crystal	space group	method	result
ZnGaSnSb₃	Imm2	r2SCAN+rVV10	mean vibrational frequency 133 cm-1; TD derived from the average phonon frequency 254 K; largest frequency gap in the phonon band structure 0 cm-1; E_ZPE 24.7 meV/atom; cV(298 K) 0.232 J g⁻¹ K⁻¹
Ca₂BiSbO₆	R3	DFT-r2SCAN	Ca phonon band center 223 cm-1; Bi phonon band center 105 cm-1; Sb phonon band center 230 cm-1; O phonon band center 384 cm-1